Compound  Space group  Functional  Volume per atom [Å³/atom]
Nb5Mn  P4/mmm, No. 123  PBEsol  16.3